DFT results

At the TASK level, W on Zn's site with added H near the interface of amorphous HfO2 on amorphous InGaZn4O7 (0.3 Å into the amorphous HfO2 from interface 1) (remark: one site in one model; one charge is only metastable; the glass itself may hold the carrier; the passivant doesn't stay bonded at the defect; includes a wider rearrangement of the stack; its depth differs with its charge; the same calculation in HSE06 missed its lab check) shows a transition level above valence band of amorphous InGaZn4O7 (+4/+1) of 2.60 eV.

According to HSE06, C_O point defect close to the interface of amorphous Al2O3 on amorphous InGaZn4O7 (within non-crystalline InGaZn4O7, 6.6 Å from interface no. 1) (remark: one site in one model; one charge is only metastable; includes a wider rearrangement of the stack; this method missed its lab check) has a transition level above valence band of amorphous InGaZn4O7 (+2/+1) of 3.76 eV.